Computed values

compound; space group; case; theory; remark; result
amorphous Ga2O3; -; Ga atom (bonded to 5 O at 1.87 to 2.11 Å), defect-free, quenched sample 1; HSE06 on r2SCAN geometries; "such values missed their lab check; a learned potential made the glass"; ⁷¹Ga C_Q -15.4 MHz
clean W(110) surface; -; "reaction Hf(NMe2)4 → C8H23HfN4* + H* (by C-H scission; Hf(NMe2)4 = tetrakis(dimethylamido)hafnium) at a full inhibitor layer of butyl(dimethylamino)dimethylsilane (bound by SiMe2(nBu)(NMe2) → SiC8H20N* + ½ H2; 2.0 per nm²), less one molecule per cell,, 1.48 nm² periodic slab, gas held at 10 Pa"; transition-state theory on rev-vdW-DF2//r2SCAN+rVV10; "not checked against measurements; with estimated vibrations"; "Arrhenius activation energy for reaction from the adsorbed state (250 °C) 0.63 eV; lg(k/s⁻¹) for the reaction starting from the adsorbed state, 250 °C 2.5; log10 of the probability of reaction per gas-surface collision at 250 °C -10.8"
In-Ga-Zn oxide (amorphous, 3:1:1 metal atomic ratio); -; "Ga atom (bonded to 4 O; 3.59 Å from the defect) at an O vacancy (charge 0; the missing O was bonded to 3 In; nearest metals In at 1.7 Å, In at 1.8 Å, In at 2.2 Å, In at 3.2 Å and Ga at 3.6 Å)"; r2SCAN meta-GGA; "not checked against measurements; a learned potential made the glass; with the core hole its sign may differ"; "Ga 1s BE shift (initial state only) vs. mean Ga BE of the defect-free film 0.14 eV; initial-state ΔBE(Ga 1s) vs. the same atom without the defect 0.02 eV"
180° domain wall on the (314̄0) plane in wurtzite ZnSe; -; IDB* with kinks 3.5 u.c. apart, migration step = shift of the existing kinks; r2SCAN meta-GGA; not checked against measurements; "EDW 151.3 mJ/m²; Peierls energy barrier for one-step translation of the whole domain wall 59.1 mJ/m²; polarization change from one side of the DW to the other 115.3 μC cm⁻²"
HF(ads) on β-Si₃N₄(101̄0), surface termination 4.5 NH₂/nm² + 4.5 NH/nm²; -; 0.76 intact molecules per nm²; RPBE-D3//r2SCAN+rVV10; not checked against measurements; Ead (negative values indicate attraction to the surface) -0.76 eV
CH₃N(CH₃)CH₂C(CH₃)O adsorbed on the Ni/Si termination of NiSi(111); -; -; rev-vdW-DF2; -; "nearest surface Si distance from adsorbate C 1.99 Å; nearest surface Si distance from adsorbate O 1.70 Å; nearest surface Si distance from adsorbate N 2.02 Å; longest C–C bond in the adsorbed species 1.54 Å; C–O bond length in the adsorbate 1.44 Å; longest C-N bond length in the adsorbate 1.51 Å"
reactant complex of the gas-phase ligand exchange WOCl4 + SiH3N(CH3)2 → WO(N(CH3)2)Cl3 + SiH3Cl; -; S = 0; ωB97M-V//ωB97X-D3(BJ); not checked against measurements; H(298 K) − ΣH(free reactants, 298 K) -65.9 kJ mol⁻¹
a-InGaZnO₄ (cooling rate 3 K/ps); -; "O atom (bonded to 1 In, 1 Ga and 2 Zn; 4.00 Å from the defect) at interstitial H (charge +1; as a hydroxyl; nearest metals Zn at 2.4 Å, In at 2.6 Å, In at 2.7 Å, Zn at 2.9 Å and Zn at 3.0 Å)"; HSE06 on r2SCAN geometries; "such values missed their lab check; a learned potential made the glass"; electric quadrupole coupling constant C_Q of the O-17 nucleus -2.99 MHz
C on O's site in a stack of monoclinic HfO2(001) between TaN(001) electrodes; -; 2.2 Å from the electrode's outer plane at interface 1, at a site bonded to 2 Hf + 1 Ta, 7.5×10¹³ per cm²; LAK; "one site in one model; only its sign was checked against measurements"; change in electron barrier height, ΔΦB,n (positive = higher EWF) 0.33 eV
hydrolysis of the Si–N bond in the SiCN cluster model Si(CH₃)₂(NH₂)-NHSiH₃ by H2O in aqueous solution; -; +3 explicit H2O, pure H2O, direct, no adduct; r2SCAN-D4/SMD//B3LYP-D4; "this method missed its lab check; a lower path may exist; ωB97M-V's Si-N barriers are far below those from measured etch rates"; "ΔG‡ at 25 °C (maximum rise in G from the reactants or any prior minimum) 110.3 kJ mol⁻¹; log10 of the per-bond transition state theory rate in s⁻¹ at 25 °C in pure H2O -6.5"
alpha-quartz SiO2; P3221; interstitial N, net spin 1 μB at charge -2 and 0 μB at charge -3, in a metastable form at charge -2; DD-r2SCAN; "one charge is never the lowest (negative U); an unsure charge correction"; "E(2−/3−) - E_VBM 7.39 eV; E_CBM - E(2−/3−) 3.19 eV"
H₂S on fluorinated wurtzite ZnO(0001) (5.6 bridging F/nm²); -; 0.92 intact molecules per nm²; rev-vdW-DF2//r2SCAN+rVV10; "not checked against measurements; the slab has an unscreened polarization field; at best metastable, as a reacted form is lower in r2SCAN+rVV10"; Ead (negative values indicate attraction to the surface) -0.74 eV
amorphous Al2O3 with 7.2 OH per nm²; -; reaction O-H* + Hf(OtBu)4 → O-Hf(OtBu)3* + tBuOH (Hf(OtBu)4 = tetrakis(tert-butoxo)hafnium), 2.22 nm² cell; r2SCAN+rVV10; "this method missed its lab check on barriers; an approximate top, which may be no true saddle; one patch of a glass that a learned potential made; other bonds change too; the slab has a lower form"; ETS relative to the separated reactants -2.03 eV
V_O containing one H in amorphous In_2Ga_3Zn_1O_x; -; N = 6 sites, environment 1 In + 2 Ga, mean; HSE06 hybrid DFT; "a learned potential made the glass; not checked against measurements; leaves out levels buried in the valence band; some of its traps are shallow in r2SCAN, and may ionise in a larger cell"; occupied Kohn–Sham defect level relative to the CBM, q = -1 -1.18 eV
gaseous SnMe3(SiH3)⁻; -; doublet, anion of: trimethyl(silyl)tin; ωB97X-D3(BJ); the ion is at best metastable; θ_max(C–Sn–Si) 154 deg
bulk LaF3; P-3c1; etch reaction LaF3(s) + 3 HCl(g) → LaCl3(g) + 3 HF(g); RPBE//r2SCAN+rVV10; only r2SCAN+rVV10 has a lab check's verdict; overall ΔE per removed atom 2.70 eV